| compound | space group | theory | density of electronic states g(E) within roughly 0.2 eV on either side of the Fermi level [states/eV per atom] |
|---|---|---|---|
| V$_3$Fe | Pm-3n | AM05 | 0.791 |